* a-In-Zn-O (In:Zn = 1:2) containing an H_i defect, mean over 5 sites with 3 Zn around the hydroxyl's O: HSE (remark: a learned potential made the glass; not checked against measurements) E_m,min for one proton hop to another O, q = +1 0.75 eV